DFT results

r2SCAN+rVV10 gives C7H12Cl3NO4S [P-1] a N 2p electron count per atom (filled states) of 3.9, an occupied N 2p band centre relative to the VBM of -8.22 eV, a S 3p electron count per atom (filled states) of 4.0, an occupied S 3p band centre relative to the VBM of -2.08 eV, a Cl 3p electron count per atom (filled states) of 5.0 and an occupied Cl 3p band centre relative to the VBM of -3.81 eV.
r2SCAN+rVV10 gives Y3In3UTe8 [R-3m] an Y 4d electron count per atom (filled states) of 1.9, an In 5s electron count per atom (filled states) of 1.9, an occupied In 5s band centre relative to the VBM of -3.61 eV, an In 5p electron count per atom (filled states) of 1.1, a U 6d electron count per atom (filled states) of 2.4 and a U 5f electron count per atom (filled states) of 2.9.
r²SCAN predicts that LaNiPdGa [P-3m1] has a La 5d electron count per atom (filled states) of 2.1, a centre of gravity of the occupied La 5d states with respect to the Fermi energy of -2.52 eV, a La 4f electron count per atom (filled states) of 0.2, a centre of gravity of the occupied La 4f states with respect to the Fermi energy of -2.01 eV, a Ni 3d electron count per atom (filled states) of 8.9 and a centre of gravity of the occupied Ni 3d states with respect to the Fermi energy of -1.91 eV.
r²SCAN gives Ag2CuS2 [Immm] an Ag 4d electron count per atom (filled states) of 9.8, a centre of gravity of the occupied Ag 4d states with respect to the Fermi energy of -4.19 eV, a Cu 3d electron count per atom (filled states) of 9.5, a centre of gravity of the occupied Cu 3d states with respect to the Fermi energy of -2.93 eV, a S 3p electron count per atom (filled states) of 4.9 and a centre of gravity of the occupied S 3p states with respect to the Fermi energy of -3.90 eV.
r²SCAN gives La6Co2Ga [Immm] a Ga 4s electron count per atom (filled states) of 1.2, a centre of gravity of the occupied Ga 4s states with respect to the Fermi energy of -5.88 eV, a Ga 4p electron count per atom (filled states) of 2.1 and a centre of gravity of the occupied Ga 4p states with respect to the Fermi energy of -1.38 eV.
r²SCAN predicts that M'-lutetium tantalate has a Lu 5d electron count per atom (filled states) of 1.1, an occupied Lu 5d band centre relative to the VBM of -2.91 eV, a Lu 4f electron count per atom (filled states) of 14, an occupied Lu 4f band centre relative to the VBM of -1.56 eV, a Ta 5d electron count per atom (filled states) of 2.3 and an occupied Ta 5d band centre relative to the VBM of -3.57 eV.
r²SCAN predicts that YZn17Al [R3m] has an Y 4d electron count per atom (filled states) of 3.2, a centre of gravity of the occupied Y 4d states with respect to the Fermi energy of -2.16 eV, a Zn 3d electron count per atom (filled states) of 10, a centre of gravity of the occupied Zn 3d states with respect to the Fermi energy of -7.90 eV, an Al 3p electron count per atom (filled states) of 3.2 and a centre of gravity of the occupied Al 3p states with respect to the Fermi energy of -3.47 eV.
r²SCAN predicts that PbHgTeO6 [P-31c] has a Te 5s electron count per atom (filled states) of 0.7, an occupied Te 5s band centre relative to the VBM of -9.54 eV, a Te 5p electron count per atom (filled states) of 1.2, an occupied Te 5p band centre relative to the VBM of -5.12 eV, an O 2p electron count per atom (filled states) of 5.0 and an occupied O 2p band centre relative to the VBM of -2.40 eV.
r²SCAN predicts that Au2InTe [P4/mmm] has a Te 5s electron count per atom (filled states) of 1.9, a centre of gravity of the occupied Te 5s states with respect to the Fermi energy of -11.89 eV, a Te 5p electron count per atom (filled states) of 4.2 and a centre of gravity of the occupied Te 5p states with respect to the Fermi energy of -3.91 eV.
r²SCAN gives Sc6MgFe2 [Immm] a Sc 3d electron count per atom (filled states) of 1.9, a centre of gravity of the occupied Sc 3d states with respect to the Fermi energy of -1.16 eV, a Fe 3d electron count per atom (filled states) of 6.9 and a centre of gravity of the occupied Fe 3d states with respect to the Fermi energy of -2.32 eV.
r²SCAN gives Li3Zn2SbO6 [C2/m] a Zn 3d electron count per atom (filled states) of 9.9, an occupied Zn 3d band centre relative to the VBM of -4.33 eV, a Sb 5s electron count per atom (filled states) of 0.7, an occupied Sb 5s band centre relative to the VBM of -7.87 eV, a Sb 5p electron count per atom (filled states) of 1.1 and an occupied Sb 5p band centre relative to the VBM of -4.72 eV.
r²SCAN gives Sc2GeP [Cmcm] a P 3p electron count per atom (filled states) of 4.1 and a centre of gravity of the occupied P 3p states with respect to the Fermi energy of -2.90 eV.
r²SCAN predicts that KEuMnH6 [F-43m] has a Mn 3d electron count per atom (filled states) of 5.7, an occupied Mn 3d band centre relative to the VBM of -2.73 eV, a H 1s electron count per atom (filled states) of 1.3 and an occupied H 1s band centre relative to the VBM of -4.09 eV.
r2SCAN+rVV10 predicts that K2LiGaSb2 [Ibam] has a K 3p electron count per atom (filled states) of 6.0, an occupied K 3p band centre relative to the VBM of -14.75 eV, a Ga 4s electron count per atom (filled states) of 1.2, an occupied Ga 4s band centre relative to the VBM of -6.49 eV, a Ga 4p electron count per atom (filled states) of 2.0 and a Sb 5s electron count per atom (filled states) of 1.6.
r²SCAN gives Ce3ReN6 [Cmc2_1] a N 2p electron count per atom (filled states) of 3.8 and a centre of gravity of the occupied N 2p states with respect to the Fermi energy of -3.65 eV.
r²SCAN gives Rb3Co(CN)6 (rubidium hexacyanocobaltate(III)) [P2_1/c] a Rb 4p electron count per atom (filled states) of 6.0, an occupied Rb 4p band centre relative to the VBM of -8.37 eV, a Co 3d electron count per atom (filled states) of 7.6, an occupied Co 3d band centre relative to the VBM of -1.49 eV, a C 2p electron count per atom (filled states) of 2.5 and an occupied C 2p band centre relative to the VBM of -2.70 eV.
r2SCAN+rVV10 gives Cd2As2PI [C2/c] an I 5p electron count per atom (filled states) of 5.6 and an occupied I 5p band centre relative to the VBM of -2.63 eV.
r²SCAN gives Ba8In3Ga2 [Cmmm] a Ba 5p electron count per atom (filled states) of 6.0, a centre of gravity of the occupied Ba 5p states with respect to the Fermi energy of -14.28 eV, an In 5s electron count per atom (filled states) of 1.7, a centre of gravity of the occupied In 5s states with respect to the Fermi energy of -4.91 eV, an In 5p electron count per atom (filled states) of 2.9 and a centre of gravity of the occupied In 5p states with respect to the Fermi energy of -0.91 eV.
r²SCAN gives CaRh2Ge2 [I4/mmm] a Rh 4d electron count per atom (filled states) of 8.4, a centre of gravity of the occupied Rh 4d states with respect to the Fermi energy of -3.01 eV, a Ge 4s electron count per atom (filled states) of 1.5, a centre of gravity of the occupied Ge 4s states with respect to the Fermi energy of -9.30 eV, a Ge 4p electron count per atom (filled states) of 3.0 and a centre of gravity of the occupied Ge 4p states with respect to the Fermi energy of -3.70 eV.
r²SCAN predicts that MnNi2Cu [P4/mmm] has a Mn 3d electron count per atom (filled states) of 5.7, a centre of gravity of the occupied Mn 3d states with respect to the Fermi energy of -2.60 eV, a Ni 3d electron count per atom (filled states) of 8.9, a centre of gravity of the occupied Ni 3d states with respect to the Fermi energy of -2.06 eV, a Cu 3d electron count per atom (filled states) of 9.8 and a centre of gravity of the occupied Cu 3d states with respect to the Fermi energy of -2.81 eV.
r²SCAN predicts that Y2ScRh5Si2 [P4/mbm] has an Y 4d electron count per atom (filled states) of 2.0, a centre of gravity of the occupied Y 4d states with respect to the Fermi energy of -2.95 eV, a Sc 3d electron count per atom (filled states) of 1.7, a centre of gravity of the occupied Sc 3d states with respect to the Fermi energy of -2.14 eV, a Rh 4d electron count per atom (filled states) of 8.4 and a centre of gravity of the occupied Rh 4d states with respect to the Fermi energy of -2.99 eV.
r²SCAN gives Y2Co15Ni2 [R-3m] an Y 4d electron count per atom (filled states) of 2.4, a centre of gravity of the occupied Y 4d states with respect to the Fermi energy of -2.79 eV, a Co 3d electron count per atom (filled states) of 7.7, a centre of gravity of the occupied Co 3d states with respect to the Fermi energy of -2.90 eV, a Ni 3d electron count per atom (filled states) of 8.9 and a centre of gravity of the occupied Ni 3d states with respect to the Fermi energy of -2.08 eV.
r²SCAN predicts that Mg2Pt3Al9 [Cmcm] has a Pt 5d electron count per atom (filled states) of 9.0, a centre of gravity of the occupied Pt 5d states with respect to the Fermi energy of -4.95 eV, an Al 3p electron count per atom (filled states) of 2.4 and a centre of gravity of the occupied Al 3p states with respect to the Fermi energy of -4.31 eV.
r²SCAN predicts that MnTi5N6 [C2/m] has a Mn 3d electron count per atom (filled states) of 5.3, a centre of gravity of the occupied Mn 3d states with respect to the Fermi energy of -3.09 eV, a Ti 3d electron count per atom (filled states) of 2.4, a centre of gravity of the occupied Ti 3d states with respect to the Fermi energy of -4.07 eV, a N 2p electron count per atom (filled states) of 4.2 and a centre of gravity of the occupied N 2p states with respect to the Fermi energy of -5.29 eV.